- amorphous SiO₂ with 4.1 OH groups/nm², surface O atom (bonded to H and Si, and to Al of the adsorbate; 0.5 Å below the adsorbate-free surface's top heavy atom) beside the adsorbed product of the step O-H* + O-AlBr2* → (O)2AlBr* + HBr (earlier: AlBr3 monomer binds at O-H and loses Br as HBr), areal coverage of 0.69 per square nanometer: r²SCAN+rVV10 (remark: one small patch, and a learned potential made the glass; the surface is metastable, as it has a lower form; the product may have lower forms) bond length d(O-H) 0.97 Å, bond length d(O-Si) 1.72 Å, surface–adsorbate O–Al bond length 1.98 Å
- bare monoclinic-phase ZrO₂ (1̄11) substrate, surface O atom (bonded to H and 2 Zr; 0.1 Å above the adsorbate-free surface's top heavy atom) beside reacted CF3COOH (split into C2F3O2 (on Zr) and H (on O)), areal coverage of 0.75 per square nanometer: r²SCAN+rVV10 (remark: other products may be lower) bond length d(O-H) 0.96 Å, minimum bond distance r_min(O–Zr) 2.17 Å, largest bond length d(O–Zr) 2.24 Å
- clean W(110), O atom (in OH; bonded to H, and to 2 W of the surface; donating an H bond to O) of reacted BuPO3H2 (split into C4H10O2P (on W) and OH (on W)), areal coverage of 0.67 per square nanometer: r²SCAN+rVV10 (remark: other products may be lower) bond length d(O-H) 0.98 Å, shortest O(adsorbate)–W(surface) bond length 2.11 Å, maximum O–W bond distance to the substrate 2.12 Å, H···O hydrogen-bond length (as donor) 1.87 Å, height relative to the topmost heavy atom of the surface before adsorption 1.6 Å
- GaN(0001) with its top Ga layer fully capped by OH and H₂O in a 3:1 ratio, surface O atom (bonded to H and Ga; accepting an H bond from O, donating an H bond to O; 0.1 Å below the adsorbate-free surface's top heavy atom; one of 2 alike) beside the adsorbed product of the step O-H* + ZnEt2 → O-ZnEt* + C2H6, areal coverage of 0.95 per square nanometer: r²SCAN+rVV10 (remark: the slab has an unscreened polarization field; the surface is metastable, as it has a lower form; the product may have lower forms) bond length d(O-H) 0.97 Å, bond length d(O-Ga) 1.85 Å, H···O hydrogen-bond length (as donor) 2.28 Å, r(H···A) as hydrogen-bond acceptor from O–H 1.56 Å
- Al₂O₃ (amorphous, 7.2 surface F per nm²), O atom (bonded to H and O; donating an H bond to F) of intact adsorbed H2O2, areal coverage of 0.90 per square nanometer: r²SCAN+rVV10 (remark: one small patch, and a learned potential made the glass; the surface is metastable, as it has a lower form; a bond of the surface opens) bond length d(O-H) 0.99 Å, d_O-O 1.44 Å, H···F hydrogen-bond length (as donor) 1.70 Å, height relative to the topmost heavy atom of the surface before adsorption 0.8 Å
- beta-Si₃N₄ (0001) (clean surface), O atom (bonded to H and O; donating an H bond to N) of intact adsorbed H2O2, areal coverage of 0.67 per square nanometer: r²SCAN+rVV10 (remark: the surface is metastable, as it has a lower form; at best metastable, as a reacted form is lower) bond length d(O-H) 1.03 Å, d_O-O 1.45 Å, H···N hydrogen-bond length (as donor) 1.58 Å, height relative to the topmost heavy atom of the surface before adsorption 1.7 Å
- clean hexagonal La₂O₃(0001), surface O atom (bonded to H and 3 La; donating an H bond to Cl; 0.4 Å above the adsorbate-free surface's top heavy atom) beside reacted HCl (split into Cl (on La) and H (on O)), areal coverage of 0.83 per square nanometer: r²SCAN+rVV10 (remark: other products may be lower) bond length d(O-H) 0.97 Å, minimum bond distance r_min(O–La) 2.43 Å, largest bond length d(O–La) 2.62 Å, H···Cl hydrogen-bond length (as donor) 2.43 Å
- bare (110)-oriented surface of rutile-structured SnO₂, surface O atom (bonded to H and 2 Sn; level with the adsorbate-free surface's top heavy atom) beside reacted acetic acid (split into C2H3O2 (on Sn) and H (on O)), areal coverage of 0.78 per square nanometer: r²SCAN+rVV10 (remark: other products may be lower) bond length d(O-H) 0.96 Å, minimum bond distance r_min(O–Sn) 2.12 Å, largest bond length d(O–Sn) 2.13 Å
- bare In0.5Ga0.5As(110), O atom (bonded to H and O) of intact adsorbed H2O2, coverage 0.69 per nm²: r²SCAN+rVV10 (remark: the alloy is an ordered stand-in; at best metastable, as a reacted form is lower) bond length d(O-H) 0.99 Å, d_O-O 1.45 Å, height relative to the topmost heavy atom of the surface before adsorption 1.7 Å
- hydroxylated wurtzite ZnO(0001), with 5.6 bridging OH per nm², O atom (in C2H7O3Sn; bonded to H and Sn) of the adsorbed product of the step O-Sn(OMe)3* + H2O → O-Sn(OH)(OMe)2* + MeOH (earlier: Sn(OMe)4 monomer binds at O-H and loses OMe as MeOH), coverage 0.92 per nm²: r²SCAN+rVV10 (remark: the slab has an unscreened polarization field; the product may have lower forms) bond length d(O-H) 0.96 Å, bond length d(O-Sn) 1.97 Å, height relative to the topmost heavy atom of the surface before adsorption 3.3 Å
- hydroxylated (001) face of monoclinic-phase HfO₂ bearing 7.6 bridging OH groups per square nanometer, O atom (in C7H12HfNO; bonded to H and Hf, and to Hf of the surface) of the adsorbed product of the step O-Hf(C5H5)(NMe2)2* + H2O → O-Hf(C5H5)(NMe2)(OH)* + HNMe2 (earlier: HfCp(NMe2)3 binds at O-H and loses NMe2 as HNMe2), areal coverage of 0.95 per square nanometer: r²SCAN+rVV10 (remark: the product may have lower forms) bond length d(O-H) 0.96 Å, bond length d(O-Hf) 2.15 Å, adsorbate–substrate bond distance d(O–Hf) 2.25 Å, height relative to the topmost heavy atom of the surface before adsorption 0.8 Å